With r²SCAN, we obtain for an ordered substitutional alloy with Hf occupying 1/16 of the W sites in W (Im-3m, No. 229) (neutral W15Hf cell of symmetry Pm-3m, in tension along [100], other stresses relaxed) a true tensile stress (at 1% tensile strain) of 4.18 GPa, a true tensile stress (at 2.5% tensile strain) of 9.88 GPa, a true tensile stress (at 5% tensile strain) of 17.7 GPa, a true tensile stress (at 7.5% tensile strain) of 23.5 GPa, a true tensile stress (at 10% tensile strain) of 27.6 GPa and a true tensile stress (at 12.5% tensile strain) of 30.4 GPa.